CHGNet 0.3.0 (machine-learned potential) run on VMoN2 [P-3m1], -1.5% biaxial strain in the (0001) plane finished: energy relative to the unstrained cell = 4.572 meV/atom, mean in-plane stress, positive in tension = -5.542 GPa
PET-OMat-S (machine-learned potential) run on Hf₂TiNiSi₈ [Pm, no. 6], +4.5% (001) biaxial strain finished: volume = 15.9 Å³ per atom
PBEsol run on rock-salt SrTe finished: volume = 36.2 Å³ per atom
HSEsol run on MgHgH3F [Amm2], at 8 GPa finished: theoretical smallest direct gap = 1.832 eV